First-principles data

Task: estimate the ωB97X-D3(BJ) result for the gas-phase ligand exchange TiI4 + Si2H6 → TiHI3 + SiH3SiH2I.
Answer: reaction entropy ΔSr (298 K, 1 bar) 40.7 J/(mol K) and ΔZPE of reaction -2.2 kJ mol⁻¹

Task: estimate the ωB97X-D3(BJ) result for the exchange reaction Ta(CH₃)₃Cl₂(g) + SiH₂Cl₂(g) → Ta(CH₃)₂Cl₃(g) + SiH₂ClCH₃(g).
Answer: reaction entropy ΔSr (298 K, 1 bar) 4.4 J/(mol K) and ΔZPE of reaction 4.2 kJ mol⁻¹